Computed values

Pt₄Co₂Ru₂Fe [Cm, no. 8] | PBEsol+DMFT | calculated band gap: 0.0 eV
SnInAu₈Pd₂ [P-1, no. 2], -2.25% equibiaxial strain in (001) | DFT-PBEsol (remark: doubtful) | energy relative to the unstrained cell: 6.878 meV/atom
HgSb2SeSCl2 [Cm], -2% biaxial strain in the (100) plane | DFT-HSE06 | lattice constant a: 15.56 Å | lattice constant b: 3.844 Å | lattice constant c: 7.545 Å | density: 4.864 g/cm³ | mean distance to the nearest neighbour: 2.735 Å | shortest distance from Hg to its first shell of neighbours: 3.476 Å
MnPt2Al [Cmmm] | DFT-PBEsol (remark: not the ground state) | formation energy: -0.7 eV per atom
H₄FeO₂Br₂ [C2/m, no. 12] | DFT-PBEsol | formation energy: -0.9 eV per atom
LaAuIn5 [P4/mmm] | DFT-PBEsol | density of states within about 0.2 eV of the Fermi level: 0.414 states/eV per atom | shear modulus (Hill average): 27.84 GPa | Young's modulus (Hill average): 73.03 GPa | elastic constant C11: 111.1 GPa | elastic constant C12: 34.78 GPa | elastic constant C13: 45.93 GPa
Y6In2O [Fm-3m] | MACE-MPA-0 (machine-learned potential) (remark: without LO-TO splitting) | highest zone-center phonon: 258 cm⁻¹
Si₄AsN₃O₂ [P1, no. 1], 54% unlike-species pairs, P1 ordering | DFT-HSE06 | calculated band gap: 4.4 eV
GaCd₂LiS₄ [I-42m, no. 121] | DFT-PBEsol | calculated band gap: 2.0 eV
W2Mo2SSe7 [P3m1], +1.5% biaxial strain in the (0001) plane, other dimensions held | GLLB-SC | calculated smallest direct gap: 0.631 eV
ZnIr₃Mo₂ [P4/mmm, no. 123] | MACE-MPA-0 (machine-learned potential) | lowest optical phonon at the zone centre (negative if imaginary): 75.07 cm⁻¹
AuCsSe₂ [P4/mbm, no. 127], under an applied pressure of 1.5 GPa | WC | calculated smallest direct gap: 1.234 eV
Mo2V2C3 [R3m], at 4 GPa | MS-PBEl | calculated band gap: 0.0 eV
VW2Si6 [Immm], -0.8% uniaxial strain along [100] | DFT-r2SCAN | density of states within about 0.2 eV of the Fermi level: 0.288 states/eV per atom | energy relative to the unstrained cell: 0.734 meV/atom | uniaxial stress, positive in tension: -2.238 GPa
Au₂CeP₂ [I4/mmm, no. 139] | DFT (LDA) (remark: doubtful: it includes the strain energy of another functional's geometry) | formation energy: -0.5 eV per atom
Ti5Si [Cmmm], at 5 GPa | N12 (remark: doubtful: it relaxed to a cell whose proportions differ from the given one's by over 8%) | density of states within about 0.2 eV of the Fermi level: 1.341 states/eV per atom
lutetium orthotantalate [I4₁/amd, no. 141] | N12 | onset of strong absorption (10 per μm): 5.508 eV | reflectance at 589 nm: 12.57 % | refractive index at 589 nm: 2.098 | extinction coefficient at 589 nm: 0.000 | refractive index at 193 nm: 2.685 | extinction coefficient at 193 nm: 1.200
AlMn₃Nb₂ [P4/mmm, no. 123] | DFT-r2SCAN | density: 6.839 g/cm³ | mean distance to the nearest neighbour: 2.696 Å | lattice constant a: 3.173 Å | lattice constant c: 9.106 Å | mean distance from the Nb site to its 8 nearest neighbours: 2.714 Å
Ga₂PdF₈ [C2/m, no. 12] | r2SCAN+rVV10 | formation energy: -2.3 eV per atom
Zr2NiSbP [P63/mmc], on the lattice of Zr2NiAsP | DFT-PBEsol | calculated band gap: 0.0 eV
In₂Rh [Pnma, no. 62] | DFT-r2SCAN | density: 9.370 g/cm³ | mean distance to the nearest neighbour: 2.738 Å | lattice constant a: 6.556 Å | lattice constant b: 3.817 Å | lattice constant c: 9.420 Å | shortest distance from Rh to another atom: 2.714 Å
NiPtFe₂N [P4/mmm, no. 123], under an applied pressure of 10 GPa | WC | density of states within about 0.2 eV of the Fermi level: 0.769 states/eV per atom | spin polarisation near the Fermi level: -68.39 % | largest spin moment on one atom: 2.592 μB
In₄KRb₃P₄H₄ [R3m, no. 160] | DFT-HSE06 | calculated smallest direct gap: 2.176 eV
LiSrP [P6₃/mmc, no. 194] | DFT (LDA) | calculated smallest direct gap: 1.345 eV
BNH₅Br [Cmc2₁, no. 36] | rev-vdW-DF2 | median energy of the optical transitions: 9.100 eV
AgNiCoSb₄ [C2/m, no. 12], +0.5% equibiaxial strain in (010) | DFT-r2SCAN | longest distance from Co to its first shell of neighbours: 2.843 Å
Mn₆CAs₂ [P-31m, no. 162], under an applied pressure of 10 GPa | DFT-HSE06 | density of states within about 0.2 eV of the Fermi level: 0.333 states/eV per atom | spin polarisation near the Fermi level: -24.51 % | largest spin moment on one atom: 3.582 μB
Zr4NiGaN2 [P-6m2], -1.5% biaxial strain in the (0001) plane | DFT-PBEsol | density of states within about 0.2 eV of the Fermi level: 0.653 states/eV per atom | energy relative to the unstrained cell: 6.189 meV/atom | mean in-plane stress, positive in tension: -4.482 GPa
Ti3S4Te2 [P-3m1] | HSE06+D3(BJ) | density of states within about 0.2 eV of the Fermi level: 0.185 states/eV per atom
La5AgS8 [I-4], +1.6% biaxial strain in the (100) plane | DFT-r2SCAN (remark: doubtful) | hole mass (harmonic mean over directions): 1.078 m_e
AlZr₄ [I4/mmm, no. 139] | DFT-PBEsol | density of states within about 0.2 eV of the Fermi level: 1.104 states/eV per atom
Al₄CoY [Cmcm, no. 63] | DFT-PBEsol | density: 4.218 g/cm³ | mean distance to the nearest neighbour: 2.522 Å | lattice constant a: 4.027 Å | lattice constant b: 15.44 Å | lattice constant c: 6.480 Å | mean distance from the Y site to its 15 nearest neighbours: 3.138 Å